S-decorated V_N near the interface between SiO2 and the polar GaN surfaces, 1.3 Å into the GaN from interface 1, the Ga face, (0001), of GaN against SiO2 by HSE06 (remark: one site in one model; the defect moves or rebonds away from this site; this method missed its lab check) → ε(+1/0) − E_VBM, GaN 3.14 eV
Ca-on-Ga substitution near the Si3N4/polar GaN interfaces, 3.0 Å into the GaN from interface 1, the Ga face, (0001), of GaN against Si3N4 by HISS (remark: one site in one model; the same calculation in HSE06 missed its lab check) → ε(0/-1) − E_VBM, GaN 1.01 eV